Simulation summary

With r²SCAN+rVV10 with HSE06 band edges, we obtain for an interstitial F atom in wurtzite CdSe (chemical potentials referenced to the elemental phases) (remark: a lower state may be missing; not checked against measurements) a formation energy (EF = Eg/2) of -2.21 eV and a favoured charge state with the Fermi energy at the middle of the band gap of -1 e.

With harmonic transition-state theory on optB88-vdW//rev-vdW-DF2, we obtain for SiI2* → SiI* + I* on C49 TiSi2(021) (Si-terminated, a < c < b setting) (remark: the same calculation in rev-vdW-DF2 missed its lab check on barriers; the saddle has no imaginary mode on a rigid slab) a log10 kb (s⁻¹ per site, unit coverages) at 300 °C of 5.5 and a log10 γ at 300 °C, γ = reaction probability per gas-surface collision of 0.0.

Calculations on the product complex for the gas-phase abstraction reaction ReF6 + SiH3 → ReF5 + SiH3F (triplet state) with PW6B95-D3(BJ)//ωB97X-D3(BJ) (remark: not checked against measurements; strong spin-orbit coupling is left out) yield an enthalpy relative to the separated reactants at 298 K of -309.5 kJ/mol.

With HSE, we obtain for hydrogen interstitial in melt-quenched amorphous InGaZnO4 (270 K/ps) (168-atom model no. 1, EF = E_CBM, chemical potential from ½H2) (remark: a learned potential made the glass; the activation energy is too high, to judge by measurements) a sum of the lowest formation energy and the long-range migration barrier, charge +1 of 0.50 eV.

With harmonic transition-state theory on optB88-vdW//rev-vdW-DF2, we obtain for the elementary step MoO2F* + * → MoO2* + F* on Mo(111) (remark: the same calculation in rev-vdW-DF2 missed its lab check on barriers; the saddle has no imaginary mode on a rigid slab) a log10 k_fwd (s⁻¹) at 200 °C of 10.5, a log10 k_fwd (s⁻¹) at 300 °C of 10.9, a log10 k_fwd (s⁻¹) at 400 °C of 11.3 and a log10 kb (s⁻¹ per site, unit coverages) at 300 °C of 11.7.

With r²SCAN + SOC + Boltzmann transport with a constant mean free path, we obtain for tetragonal Ba2Bi (space group I4/mmm) (structure optimized with r2SCAN) (remark: not checked against measurements; without dispersion, so weakly bound layers or chains may lie too far apart) a Δρ⊥/ρ0 (orbital, averaged over three axes, Bλ = 100 T·nm) of 5.2 %, a Δρ⊥/ρ0 (orbital, averaged over three axes, Bλ = 1000 T·nm) of 120 %, an orbital magnetoresistance with field parallel to current (average of three axes, B times mean free path = 100 T nm) of 3.0 % and an orbital magnetoresistance with field parallel to current (average of three axes, B times mean free path = 1000 T nm) of 33 %.

With r²SCAN+rVV10, we obtain for Si-doped monoclinic (P21/c) ZrO2 with 6.25% of the cation sites substituted, the dopants filling adjacent cation planes in turn, normal to the polar phase's c axis (variable-cell relaxation to zero stress, Zr30Si2O64 supercell) (remark: not checked against measurements; the monoclinic phase is strongly distorted) a mean electronic dielectric constant of 4.73.

Calculations on Re at an Ta site in a-TaN (mean across local environments, one per site) with PBEsol on r²SCAN geometries (remark: not checked against measurements; a learned potential made the glass; some hops differ from the host atom's; sites were chosen for an easy hop of the host's atom) yield a defect-pair binding energy with a neighbouring V_Ta (positive: attractive, negative: repulsive) of -0.23 eV.

Calculations on HF-assisted hydrolysis of the Si-Cl bond of SiH2(SiH3)-Cl (cluster model of halogen-etched Si) in water (3 added explicit waters, c(etchant) = 1 mol/L, along the associative path) with B3LYP-D4/C-PCM (remark: this method missed its lab check; rough, as its top isn't a saddle) yield a Gibbs free energy increase at 25 °C between the two points that define the ωB97M-V barrier of 40.7 kJ/mol.

With r²SCAN+rVV10, we obtain for the Al(100) surface carrying 12.6 adsorbed hydrogen atoms per nm², with no termination before adsorption (1.27 nm² surface cell) a number of cleaved back bonds in the supercell of 0.0.

Calculations on the reaction Rh* + Hhfac(g) → Rh(hfac)* + 0.5 H2(g) at the added Rh atom (originally bonded to 3 Rh) on adatom on Rh(111) (1.55 nm² surface cell) with RPBE//r²SCAN+rVV10 (remark: not checked against measurements; its electronic state is in doubt; r2SCAN+rVV10's magnetism here may be an artefact) yield a ligand uptake energy (negative = exothermic) of 0.68 eV.

With rev-vdW-DF2, we obtain for CF adsorbed on the clean NiAl(110) surface (coverage 1.08 per nm², reacted: split into C (on Al and Ni) and F (on Al), 1 C-F bond opened) (remark: the same calculation in r2SCAN+rVV10 missed its lab check; other products may be lower) a reactive adsorption energy relative to the gas-phase molecule (negative = exothermic) of -5.51 eV.

Calculations on As incorporated on the Si sublattice in beta-N4Si3 (space group P63/m) (net spin moment: 1 μB for charge 0, 0 μB for charge -1, metastable defect configuration for charge -1) with HISS (remark: one charge is never the lowest (negative U); this method missed its lab check) yield a (0/-) CTL above the VBM of 3.98 eV and a (0/-) CTL below the CBM of 2.64 eV.

With LC-ωPBE-D3(BJ)/SMD//B3LYP-D4, we obtain for the aqueous cleavage of the In-N bond of [In(OH)3-NH2]⁻ (a cluster model of InN in an alkali) by H2O2 (keeping its O-O bond) (3 additional explicit water molecules, 1 M etchant, pathway in which the metal first binds the incoming group) (remark: this method missed its lab check; includes the metal's uptake of water; the metal may hold too few waters) a reactant-complex free energy at 25 °C, referenced to the free reactants of -62.4 kJ/mol, a Gibbs energy change at 25 °C on going from the separated reactants to transition state 1 (In-O formation accompanied by 2 H transfers) of -44.3 kJ/mol, a ΔG(INT) relative to isolated reactants (bond unbroken, new metal-bound group other than H₂O, T = 25 °C) of -62.7 kJ/mol, a free energy of the second transition state (In–N bond breaking) relative to the isolated reactants at 25 °C of -26.3 kJ/mol and a Gibbs free energy change from the separated reactants to the product complex at 25 °C of -38.1 kJ/mol.

Calculations on Ru incorporated on the Hf sublattice in monoclinic HfO2 (space group P21/c) (lowest-energy configuration for each charge state) with r²SCAN (remark: the supercell may bias an open shell's anisotropy; not checked against measurements) yield a lowest principal value of the defect elastic dipole, q = -1, Fermi energy at the valence-band maximum (expansion positive) of -5.4 eV, an elastic dipole P_mid (intermediate eigenvalue, positive for outward expansion of the crystal), charge -1, EF = VBM of 0.3 eV and a largest elastic dipole eigenvalue at charge -1, Fermi energy at the valence-band maximum (positive if the lattice expands) of 4.1 eV.

Calculations on bis(cyclopentadienyl)dihydridomolybdenum adsorbed on a full inhibitor layer of bis(dimethylamino)dimethylsilane (bound by SiMe2(NMe2)2 → SiC4H12N* + C2H6N*; 1.3 per nm²), less one molecule per cell, on W (110), bare (supercell area 1.48 nm², p_gas = 10 Pa) with transition-state theory on r²SCAN+rVV10 (remark: not checked against measurements; with estimated vibrations) yield a log10 θ_mol,eq (fractional, non-reactive) at 250 °C of 0.0.